DFT results

We ran MACE-MPA-0 (machine-learned potential) on Ge2ZrNbO6 (space group Pmm2) and found that its heat of formation is -2.2 eV atom⁻¹.
When Ir3Ni3GeSi2 (space group P-6) is calculated with PET-OMat-S (machine-learned potential), the heat of formation is -0.4 eV atom⁻¹.
When KNaNbO6Sb (space group Pmmm) is calculated with rSCAN (remark: doubtful: it includes the strain energy of another functional's geometry), the heat of formation is -2.2 eV atom⁻¹.
When Ag2SiTe3 (space group Cc) is calculated with MACE-MPA-0 (machine-learned potential), the heat of formation is -0.1 eV atom⁻¹.
When NbSe5Ta (space group Pm) is calculated with DFT (PBE), the heat of formation is -0.4 eV atom⁻¹.
When Co3Fe (space group Pm-3m) is calculated with DFT (PBEsol), the heat of formation is 0.0 eV atom⁻¹.
We ran DFT (PBE) on Zn2SSe (space group R3m) and found that its heat of formation is -0.8 eV atom⁻¹.
When GeO8Sn2Ti (space group P-1) is calculated with DFT (PBEsol), the heat of formation is -2.1 eV atom⁻¹.